Crystal & Symmetry & Case & Method & Remark & Result \\
\hline
Ni2Ge & P63/mmc & Zr substituting for Ni (14-fold site), 1 in 24 & DFT (PBEsol) & - & mean density of states in a window of roughly ±0.4 eV centred on E$_{F}$ 0.574 states/eV per atom \\
La$_{2}$RuCo$_{3}$ & No. 194 & - & DFT (PBEsol) & - & atomic volume 16.0 Å³/atom \\
Mn$_{2}$ZrWO$_{8}$ (010) surface & No. 65 & film 3.5 angstroms in thickness & DFT (PBEsol) & not the ground state & conduction band minimum below the vacuum level 5.82 eV \\
Nb$_{2}$CN & No. 44 & - & HSE06 hybrid DFT & doubtful: it includes the strain energy of another functional's geometry & E$_{mix}$ (ref. NbN and NbC, both P$\bar{6}$m2) -25.88 meV/atom \\
PuPt2 & Fd-3m & neutral Pt vacancy, 24-atom cell & r2SCAN meta-GGA & - & mean density of states in a window of roughly ±0.4 eV centred on E$_{F}$ 1.224 states/eV per atom; spin polarization around the Fermi energy 62.64 %; total magnetic moment per cell 41.76 Bohr magnetons; largest on-site spin moment 5.210 Bohr magnetons \\
Ti$_{7}$Al & No. 225 & - & DFT-LDA & - & mean density of states in a window of roughly ±0.4 eV centred on E$_{F}$ 1.411 states/eV per atom \\
beta1-potassium hexafluorouranate(IV) & - & neutral vacant F site (Va$_\text{F}$) (5-fold site), 27-atom supercell, referenced to the pure elements & SevenNet-l3i5+D3(BJ) (machine-learned potential) & - & E$_{f}$ 4.49 eV \\
Ti$_{5}$Se$_{4}$ & No. 87 & Bi on the Ti site (Bi$_\text{Ti}$) (7-fold site), 10% Bi substitution & DFT (PBEsol) & - & mean density of states in a window of roughly ±0.4 eV centred on E$_{F}$ 0.713 states/eV per atom \\